Calculated properties

Crystal; Symmetry; Functional; V/N [Å³ per atom]
Zn2SnSiN4; Pmn21; r²SCAN+rVV10; 11.7